DFT results

In2GaN3 (P-3m1), +0.75% uniaxial strain along [0001]; PET-OMat-S+D3(BJ) (machine-learned potential); volume: 11.7 Å³ per atom